First-principles data

Formula	Symmetry	Case	Theory	Remark	Ionization energy [eV]
rhombohedral BeZnSeS	No. 160	(11-20) face	r2SCAN+rVV10	-	6.31
orthorhombic SnPrNaSe3	No. 44	(010) face	r2SCAN+rVV10	4f levels left out	4.68
Cd2Ge2AsP3	C2	(30-1) surface	r2SCAN	-	5.31
cubic LaTlTeSe	No. 216	(100) face	r2SCAN+rVV10	-	4.54
orthorhombic NiWO9P2	No. 62	(001) face	r2SCAN+U	-	8.48
triclinic Ag(C3H4N2)2(BF4)	No. 2	(011) face	r2SCAN+D4	-	5.37
orthorhombic SnPtRuZrHfTe	No. 25	(010) face	r2SCAN	-	3.82
NaTaO2	P21/m	(10-1) surface	r2SCAN	-	2.14
pyrochlore Mn2Gd2O7	-	(211) face	r2SCAN	-	4.98
Ag2Zr(PO4)2	P-3	(0001) surface	r2SCAN+rVV10	-	6.83
orthorhombic cadmium tellurite	No. 61	(100) face	r2SCAN+rVV10	-	6.49
RbIrNbO6	Cm	(010) surface	r2SCAN	-	6.85